With MS0, we obtain for lead at the bismuth position (Pb_Bi) in BiIn4Te2 (I4_1/amd) (sublattice concentration 1/4) (remark: doubtful: it includes the strain energy of another functional's geometry) a substitution energy of 0.2 eV.